First-principles data

With r2SCAN+U, we obtain for CdV$_2$(P$_2$O$_7$)$_2$ [P$\bar{1}$, #2] a 44 component of the elastic stiffness tensor in Voigt notation of 44.4 GPa, a 55 component of the elastic stiffness tensor in Voigt notation of 75.4 GPa, a 66 component of the elastic stiffness tensor in Voigt notation of 42.1 GPa, a 14 component of the elastic stiffness tensor in Voigt notation of 5.5 GPa, a 15 component of the elastic stiffness tensor in Voigt notation of -34.8 GPa and a 16 component of the elastic stiffness tensor in Voigt notation of 8.8 GPa. Calculations on Rb$_2$AcNpTe$_4$ [P2/m, #10] with r2SCAN+rVV10 shifted to the HSE06 gap yield a theoretical onset–gap separation (E$_{onset}$ − E$_{gap}$) of 0.34 eV, a photon energy at which the direct absorption coefficient reaches 10 μm⁻¹ of 2.66 eV, a direct optical absorption coefficient α at λ = 589 nm of 0.52 per μm and an ideal solar cell efficiency η (thickness L = 0.5 μm, direct absorption) of 16.4 %. With r²SCAN, we obtain for Sr$_2$Ir$_3$CuGa$_4$ [P$\bar{4}$m2, #115] a G of 28.5 GPa, an E-modulus of 78.9 GPa, a Poisson's ratio of 0.38, a D$_{calc}$ of 9.58 g/cm^3, a K of 110 GPa and a universal elastic anisotropy index of 0.94. Calculations on 6H-BaRuO$_3$ with r²SCAN yield a ρλ along the worst axis of 74.0 ×10⁻¹⁶ Ω m² and a spin polarization P of the electric current of -100 %. With r2SCAN+rVV10, we obtain for RbAgNpTe$_3$ [Cmcm, #63] a distance to the convex hull of 1 meV per atom, a cohesive energy of 3.74 eV per atom, a D$_{calc}$ of 6.68 g/cm^3 and a formation energy E$_f$ calculated with spin–orbit coupling (SOC) of -0.994 eV per atom. Calculations on La$_5$CuAg$_4$ [P4/mmm, #123] with r²SCAN yield an electron occupation of the 5d subshell per lanthanum atom of 2.3, an E$_F$-referenced center of mass of the occupied La 5d partial DOS of -1.72 eV, an electron occupation of the 4f subshell per lanthanum atom of 0.2, an E$_F$-referenced center of mass of the occupied La 4f partial DOS of -1.43 eV, an electron occupation of the 3d subshell per copper atom of 9.7 and an E$_F$-referenced center of mass of the occupied Cu 3d partial DOS of -2.99 eV. Calculations on Nb$_2$V$_3$Fe [R$\bar{3}$m, #166] with r²SCAN yield a G of 77.7 GPa, an E-modulus of 205 GPa, a Poisson's ratio of 0.32, a D$_{calc}$ of 7.48 g/cm^3, a K of 192 GPa and a universal elastic anisotropy index of 0.06. With r²SCAN, we obtain for PbMgSi$_2$O$_6$ [C2/c, #15] an electron occupation of the 6s subshell per lead atom of 1.9, an occupied Pb 6s band center relative to the valence band maximum of -4.92 eV, an electron occupation of the 6p subshell per lead atom of 0.9, an occupied Pb 6p band center relative to the valence band maximum of -3.53 eV, an electron occupation of the 3p subshell per silicon atom of 0.9 and an occupied Si 3p band center relative to the valence band maximum of -5.09 eV. With r²SCAN, we obtain for La$_2$CoPd$_3$Ge$_4$ [P4mm, #99] a G of 41.4 GPa, an E-modulus of 112 GPa, a Poisson's ratio of 0.35, a D$_{calc}$ of 8.41 g/cm^3, a K of 121 GPa and a universal elastic anisotropy index of 1.1. Calculations on EuCuTeO$_6$ [P$\bar{3}$1c, #163] with r2SCAN shifted to the HSE06 gap yield an ordinary-ray index of refraction at a wavelength of 589 nm of 2.33 and a refractive index at 589 nm for light polarized along c of 2.21. With r²SCAN, we obtain for Nb4SiC2S [P-6m2] a density of states at the Fermi level of 0.42 per eV per atom. With r2SCAN+U, we obtain for Zn2MnSbO6 [P21/m] (remark: Some of its fitted couplings may be false, so none of these values can be relied on) an AFM–PM transition temperature T$_N$ of 28 K, a mean-field transition temperature T$_{MF}$ of 45 K, a T$_{CW}$ of 25 K, a magnon bandwidth W of 10 meV, a maximum magnon velocity of 1.4 km/s and a smallest spin wave velocity of 0.67 km/s.